Computed values

Ti4Ge3C in Pm / DFT (PBE) / ρ 5.112 g/cc / mean nearest-neighbour distance 2.220 Å / length of lattice vector a 5.883 Å / unit cell dimension b 3.650 Å / c 6.703 Å / angle β between the conventional lattice vectors a and c 108.0 deg